{"formula": "body-centered cubic Ta", "xc": "DFT-HSE06", "magnetic moment [μB/atom]": 0.00}